DFT results

Compound & System & Functional & Remark & Result \\
\hline
rutile TiO2 with 2 Al_Ti and 1 V_O per 16-f.u. cell & lowest arrangement found, (101) film clamped to the lattice of SnO2, space group P1, the ideal rutile cell's axes, single domain at 0 K and fixed strain & r2SCAN+rVV10 with PBEsol's Born charges and ε∞ & this method missed its lab check; the rutile cell can't hold a distortion that may lower it; for one orientation of the dopants; undoped rutile TiO2 comes out much too soft & isotropic average of the static dielectric tensor 155; out-of-plane static dielectric constant 82.7; static εr (E ∥ a) 177; static dielectric constant along b 179; zero-frequency relative permittivity for E ∥ c 110 \\
P21/c monoclinic phase of HfO2 with Ti dopants occupying 6.25% of cation sites & clamped to the polar phase's (111) plane at 0% biaxial strain, in its own lowest orientation, one quasi-random Hf30Ti2O64 cell & DFT-LDA & not checked against measurements; the monoclinic phase is strongly distorted & shortest edge length of the pseudo-cubic unit cell 4.994 Å; middle pseudocubic lattice parameter 5.103 Å; largest pseudocubic lattice parameter 5.323 Å \\
a free-standing (001) film of 6 cation layers cut from tetragonal (P42/nmc) Hf0.5Zr0.5O2 & indexed on a 3.6 × 3.6 × 5.2 Å cell, Hf and Zr in alternate planes, with 4 H2O taken up on each face per 26 Å² cell & PBEsol on r2SCAN+rVV10 geometries & not checked against measurements; the film left that phase as it relaxed, and what it became depends on the search & surface excess energy per unit area relative to the parent crystal and gaseous H2O at 0 K, averaged over both sides -1.290 J m⁻²; total energy referenced to the bulk monoclinic (P21/c) crystal and isolated H2O molecules at T = 0 K -237.3 meV per cation \\
SiH3OC(CH3)(CHC(CH3)(O)) adsorbed on Si-terminated CoSi2(111) & - & detailed balance with unit sticking on r2SCAN+rVV10//rev-vdW-DF2 & the same calculation in rev-vdW-DF2 missed its lab check on binding energies; a lower, chelated state may have been missed & common logarithm of the desorption rate coefficient k_des in s⁻¹ at 200 °C 4.2; common logarithm of the desorption rate coefficient k_des in s⁻¹ at 300 °C 6.7; common logarithm of the desorption rate coefficient k_des in s⁻¹ at 400 °C 8.5 \\
RhH(CO)3 on Rh(111) & - & rev-vdW-DF2 & this method missed its lab check & formation energy relative to Rh(s), CH4(g), H2O(g) and H2(g) 3.21 eV \\
isolated neutral Nb–In atom pair & lowest electronic state found, head-on collision, by centre-of-mass energy & scalar-relativistic MP2 & not checked against measurements; less sure, as one determinant describes the pair poorly & internuclear separation at closest approach for E = 3 eV 1.987 Å; internuclear separation at closest approach for E = 10 eV 1.772 Å \\
wurtzite-structure GaN with 33.3% of its cation sites occupied by Sc & (0001) film at +3% biaxial strain, one quasi-random Ga32Sc16N48 cell, uniform polarization reversal through the layered hexagonal structure & r2SCAN+rVV10 & - & half of the polarisation reversal 2P_s along the c-axis 99.2 μC/cm2; mean distance moved by the anions relative to the cations 0.977 Å; path-averaged Z* per anion -3.17 e \\
clean Ru(0001) & reaction Ru(EtCp)(dmpd) → C14H19Ru* + H* (by C-H scission; Ru(EtCp)(dmpd) = (2,4-dimethylpentadienyl)(ethylcyclopentadienyl)ruthenium) at a full inhibitor layer of butanal (bound by butanal → C4H7O* + ½ H2; 3.8 per nm²), 1.57 nm² cell & r2SCAN+rVV10 & - & Bader charge of the reacting Ru atom at the transition state 0.09 e; Bader charge of the reacting C atom at the transition state -0.13 e; Bader charge of the reacting H atom at the transition state -0.07 e \\